First-principles data

Calculations on Br4Cl2CsLiTe (space group C2, monoclinic) (pressurized to 8 GPa) with HSE06 hybrid DFT (remark: doubtful) yield a conduction-band effective mass of 1.13 m_e.

With r2SCAN meta-GGA, we obtain for YAlO3 (space group Pnma) (+3% biaxial strain in the (100) plane, other dimensions held) a conduction-band effective mass of 1.71 m_e.

With DFT-LDA, we obtain for dry ice (CO2) a conduction-band effective mass of 1.61 m_e.

With r2SCAN+D3(BJ), we obtain for C8H7SbSe2 (space group P21, monoclinic) a conduction-band effective mass of 0.62 m_e.

With r2SCAN+D3(BJ)-ATM+SOC, we obtain for C6Br6 (space group P21/c) a conduction-band effective mass of 0.66 m_e.

Calculations on P4S9 (space group P21/c) (+2% uniaxial strain along [100]) with r2SCAN+D4 (remark: doubtful) yield a conduction-band effective mass of 1.79 m_e.

Calculations on alpha-cristobalite GeO2 (space group P41212, tetragonal) (+2.4% (100) biaxial strain) with r2SCAN meta-GGA yield a conduction-band effective mass of 0.45 m_e.

Calculations on KNbO3 (space group Pm-3m, cubic) (pressurized to 8 GPa) with HSE06 hybrid DFT yield a conduction-band effective mass of 0.39 m_e.

Calculations on ordered LiLuPdSn0.5Si0.5 (space group R3m, rhombohedral) with HSE06 hybrid DFT yield a conduction-band effective mass of 0.35 m_e.

With DFT-LDA, we obtain for Ge4SSe3 (space group Pm) (-2% uniaxial strain along [010]) (remark: doubtful: it relaxed to a cell whose proportions differ from the given one's by over 8%) a conduction-band effective mass of 0.19 m_e.

Calculations on Ca2TiO4 (space group P4122) with r2SCAN meta-GGA yield a conduction-band effective mass of 1.44 m_e.

In experiments on unstrained O2Ti (anatase, I41/amd), the electron mass is 1 m_e (single crystal). With GFN1-xTB (tight binding), we obtain for brookite (O2Ti) (-0.75% (001) biaxial strain) (remark: doubtful) a conduction-band effective mass of 2.78 m_e.

Calculations on NaLi2AcP2 (space group P-3m1) with r2SCAN meta-GGA yield a conduction-band effective mass of 0.48 m_e.

With v2-sregTM, we obtain for ordered PbHf0.25Zr0.75S3 (space group Pm, monoclinic) a conduction-band effective mass of 0.87 m_e.

Calculations on I3Lu (space group P63/m, hexagonal) (sheared by +1.8% between the [0001] and [11-20] axes) with PBEsol+D3(BJ) (remark: doubtful: the differences between the cells may be largely numerical noise or rounding) yield a conduction-band effective mass of 0.71 m_e.

With DFT-LDA, we obtain for AgCNTe (space group Pnnm, orthorhombic) a conduction-band effective mass of 0.41 m_e.

Calculations on Al7As6P (space group R3m, rhombohedral) (+2% (0001) biaxial strain, out-of-plane dimension fixed) with r2SCAN meta-GGA yield a conduction-band effective mass of 0.33 m_e.

Calculations on MoW3S8 (space group Imm2) (-1.5% uniaxial strain along [100]) with rev-vdW-DF2 (remark: doubtful) yield a conduction-band effective mass of 0.55 m_e.

Calculations on C2Cl4N3P (space group Cmcm, orthorhombic) (pressurized to 0.5 GPa) with TASK (remark: doubtful) yield a conduction-band effective mass of 6.16 m_e.

Calculations on C10H9BrClNO2 (space group P21, monoclinic) (pressurized to 8 GPa) with r2SCAN+D3(BJ) yield a conduction-band effective mass of 2.05 m_e.

With DFT-LDA, we obtain for C14H4S12 (space group P-1, triclinic) (-3% (001) biaxial strain, out-of-plane dimension fixed) a conduction-band effective mass of 2.21 m_e.

Calculations on Bi3NbO7 (space group C2221) (+2.4% biaxial strain in the (010) plane, other dimensions held) with GGA-PBEsol yield a conduction-band effective mass of 0.57 m_e.

With HSE06+D3, we obtain for Br2NbO (space group C2, monoclinic) (remark: doubtful) a conduction-band effective mass of 0.94 m_e.

Calculations on C4F4S3 (space group P-1, triclinic) with r2SCAN+D3(BJ) (remark: doubtful) yield a conduction-band effective mass of 2.89 m_e.